{"compound": "the reaction CH2C(C)C* → CHC(C)C* + H* on Ni(111)", "method": "r2SCAN+rVV10//rev-vdW-DF2", "remark": "the same calculation in rev-vdW-DF2 missed its lab check", "activation energy from the adsorbed reactant [eV]": 0.97}
{"compound": "reaction RuO4* → RuO3* + O* on Al-terminated RuAl(100) precovered with 6.5 CH3 per nm²", "system": "1.07 nm² cell", "method": "RPBE//rev-vdW-DF2", "remark": "the surface itself rearranges; the layer rearranges into a higher form than its reference, and a lower one may exist; the barrier may be too high, as the path starts above the reactants' lowest state; the saddle has no imaginary mode on a rigid slab", "activation energy from the adsorbed reactant [eV]": 0.95}
{"compound": "surface decomposition of CH₃C(O)CHC(CH₂)O* to CH₃CCHC(CH₂)O* + O* on the Al termination of θ-CuAl₂(001)", "method": "optB88-vdW//rev-vdW-DF2", "remark": "the same calculation in rev-vdW-DF2 missed its lab check", "activation energy from the adsorbed reactant [eV]": 0.19}
{"compound": "dissociation of adsorbed CH₃CH₂I into adsorbed C₂H₅ and I on Ir(111)", "method": "optB88-vdW//rev-vdW-DF2", "remark": "the same calculation in rev-vdW-DF2 missed its lab check; further bonds break past the saddle", "activation energy from the adsorbed reactant [eV]": 0.23, "apparent activation energy relative to the gas-phase reactant [eV]": -0.90}
{"compound": "dissociation of adsorbed CH₂OH into adsorbed HCHO and H on Rh(211)", "method": "RPBE//rev-vdW-DF2", "activation energy from the adsorbed reactant [eV]": 0.68}
{"compound": "dissociation of adsorbed CHNC(CH₃)NC into adsorbed CNC(CH₃)NC and H on Ru(0001)", "method": "rev-vdW-DF2", "remark": "this method missed its lab check", "activation energy from the adsorbed reactant [eV]": 0.38}
{"compound": "reaction Al(CH3)3* → Al(CH3)2* + CH3* on Al/Ni-terminated NiAl(110) precovered with 7.5 CH3 per nm²", "system": "0.94 nm² cell", "method": "optB88-vdW//rev-vdW-DF2", "remark": "the same calculation in rev-vdW-DF2 missed its lab check on clean surfaces' barriers; the barrier may be too high, as the path starts above the reactants' lowest state; the saddle has no imaginary mode on a rigid slab", "activation energy from the adsorbed reactant [eV]": 1.26, "apparent activation energy relative to the gas-phase reactant [eV]": 0.53}
{"compound": "reaction HiPr-amd* → iPr-amd* + H* on Ni/Si-terminated NiSi(111)", "system": "HiPr-amd: N,N'-diisopropylacetamidine, iPr-amd: N,N'-diisopropylacetamidinate", "method": "optB88-vdW//rev-vdW-DF2", "remark": "the same calculation in rev-vdW-DF2 missed its lab check", "activation energy from the adsorbed reactant [eV]": 0.66, "apparent activation energy relative to the gas-phase reactant [eV]": -1.75}
{"compound": "decomposition CH₂CH* → CH₂C* + H* over Ni-terminated δ-Ni₂Si(100), indexed with b < a < c", "method": "rev-vdW-DF2", "remark": "this method missed its lab check", "activation energy from the adsorbed reactant [eV]": 0.90}
{"compound": "TaNBr₂* dissociation into TaBr₂* and N* on the N-terminated ε-TaN(101̄1) surface", "method": "RPBE//rev-vdW-DF2", "remark": "the saddle has no imaginary mode on a rigid slab", "activation energy from the adsorbed reactant [eV]": 1.62}
{"compound": "dissociation of adsorbed CH₃NHCH into CH₃NHC* and H* on Si-terminated CoSi₂(111)", "method": "r2SCAN+rVV10//rev-vdW-DF2", "remark": "the same calculation in rev-vdW-DF2 missed its lab check", "activation energy from the adsorbed reactant [eV]": 0.85}
{"compound": "the reaction Ta((CH3)3CN)(N(CH3)2)2* → Ta(N(CH3)2)2* + (CH3)3CN* on Al-terminated Al3Ta(110)", "method": "optB88-vdW//rev-vdW-DF2", "remark": "the same calculation in rev-vdW-DF2 missed its lab check; the saddle has no imaginary mode on a rigid slab", "activation energy from the adsorbed reactant [eV]": 1.22}